| Crystal | Case | Method | Remark | Shortest edge of the pseudocubic cell [Å] | Middle edge of the pseudocubic cell [Å] | Longest edge of the pseudocubic cell [Å] |
|---|---|---|---|---|---|---|
| antipolar Pbca-HfO2 with 6.25% of the host cations replaced by neodymium and 1.56% of the oxygen sites left vacant to compensate | polar-phase (111) in-plane lattice, ε∥ = 0%, this phase in its lowest-energy epitaxial orientation, single quasirandom Hf30Nd2O63 supercell | r2SCAN+rVV10 | not checked against measurements | 5.020 | 5.082 | 5.247 |
| La-V co-doped m-ZrO2 (P21/c), 3.12 cat% La and 3.12 cat% V | zero pressure, one Zr30LaVO64 SQS | r2SCAN+rVV10 | not checked against measurements | 5.157 | 5.195 | 5.367 |
| polar orthorhombic (Pca21) Hf0.5Zr0.5O2 | clamped to the polar phase's (101) plane at +1% biaxial strain, in its own lowest orientation, one quasi-random Hf16Zr16O64 cell | DFT (r2SCAN) | not checked against measurements | 5.064 | 5.101 | 5.290 |
| antipolar orthorhombic (Pbca) HfO2 with Sc on 3.12% of the cation sites and V on 3.12% of the cation sites | stress-free, one quasi-random Hf30ScVO64 cell | DFT-PBEsol | not checked against measurements | 4.978 | 5.038 | 5.207 |
| Zn,W co-doped antipolar orthorhombic Pbca Hf0.5Zr0.5O2 with 6.25% Zn and 6.25% W on the cation sites | zero pressure, one Hf14Zr14Zn2W2O64 SQS | DFT-PBEsol | not checked against measurements | 4.989 | 5.050 | 5.212 |